DFT results

HSE06 at r2SCAN's lattice predicts that the Si_Al-Si_Al associate in zinc-blende aluminum arsenide in #216 (q = 0, point group Cs) (remark: the defect has a further local mode, which wasn't calculated) has a mean distance from Si to 4 As neighbours for the defect's Si with the shorter distance to its nearest As, 64-site cell, one k-point of 2.388 Å and a mean Si–As distance (3 As neighbours) at the defect Si with the longer distance to its nearest As, 64-site cell, 1 k-point of 2.399 Å.